Within DFT (r2SCAN), Heusler LuCu2In is found to have a superconducting Tc for a Coulomb pseudopotential of 0.10 of 0.11 K and a superconducting Tc for a Coulomb pseudopotential of 0.16 of 0.00 K. Sc10Ge3Si3 [P-62m] was studied in DFT (r2SCAN), where its superconducting Tc for a Coulomb pseudopotential of 0.10 equals 0.00 K and its superconducting Tc for a Coulomb pseudopotential of 0.16 equals 0.00 K. Within DFT (r2SCAN), CaNiSi2 [Cmcm] is found to have a superconducting Tc for a Coulomb pseudopotential of 0.10 of 1.1 K and a superconducting Tc for a Coulomb pseudopotential of 0.16 of 0.17 K. Ti4WIr3 [I4/mmm] was studied in PBEsol + spin-orbit coupling, where its superconducting Tc for a Coulomb pseudopotential of 0.10 equals 1.2 K and its superconducting Tc for a Coulomb pseudopotential of 0.16 equals 0.26 K. Zr2Si [I4/mcm] was studied in DFT (r2SCAN), where its superconducting Tc for a Coulomb pseudopotential of 0.10 equals 0.00 K and its superconducting Tc for a Coulomb pseudopotential of 0.16 equals 0.00 K. Within DFT (r2SCAN), Ti6ON2 [P-31m] is found to have a superconducting Tc for a Coulomb pseudopotential of 0.10 of 1.9 K and a superconducting Tc for a Coulomb pseudopotential of 0.16 of 0.34 K. Within PBEsol + spin-orbit coupling, Hf3Cu4Si2 [P-62m] is found to have a superconducting Tc for a Coulomb pseudopotential of 0.10 of 0.00 K and a superconducting Tc for a Coulomb pseudopotential of 0.16 of 0.00 K. Within PBEsol + spin-orbit coupling, HfTi3N4 [Pm-3m] is found to have a superconducting Tc for a Coulomb pseudopotential of 0.10 of 14 K and a superconducting Tc for a Coulomb pseudopotential of 0.16 of 7.7 K. Within DFT (r2SCAN), hexagonal ScRuSi is found to have a superconducting Tc for a Coulomb pseudopotential of 0.10 of 0.46 K and a superconducting Tc for a Coulomb pseudopotential of 0.16 of 0.00 K. Within DFT (r2SCAN), CrP2 [C2/m] is found to have a superconducting Tc for a Coulomb pseudopotential of 0.10 of 0.00 K and a superconducting Tc for a Coulomb pseudopotential of 0.16 of 0.00 K. Ba2PdPtIn4 [Amm2] was studied in PBEsol + spin-orbit coupling, where its superconducting Tc for a Coulomb pseudopotential of 0.10 equals 0.00 K and its superconducting Tc for a Coulomb pseudopotential of 0.16 equals 0.00 K. Zr2B [R-3m] was studied in DFT (r2SCAN), where its superconducting Tc for a Coulomb pseudopotential of 0.10 equals 2.5 K and its superconducting Tc for a Coulomb pseudopotential of 0.16 equals 0.91 K. Within PBEsol + spin-orbit coupling, BaIrCuAl5 [Imm2] is found to have a superconducting Tc for a Coulomb pseudopotential of 0.10 of 0.00 K and a superconducting Tc for a Coulomb pseudopotential of 0.16 of 0.00 K. Within DFT (r2SCAN), C14 ZrAl2 is found to have a superconducting Tc for a Coulomb pseudopotential of 0.10 of 0.00 K and a superconducting Tc for a Coulomb pseudopotential of 0.16 of 0.00 K. 4H-Cu [P6_3/mmc] was studied in DFT (r2SCAN), where its superconducting Tc for a Coulomb pseudopotential of 0.10 equals 0.00 K and its superconducting Tc for a Coulomb pseudopotential of 0.16 equals 0.00 K. RhPtSb2 [P-3m1] was studied in DFT (r2SCAN), where its superconducting Tc for a Coulomb pseudopotential of 0.10 equals 3.6 K and its superconducting Tc for a Coulomb pseudopotential of 0.16 equals 1.9 K.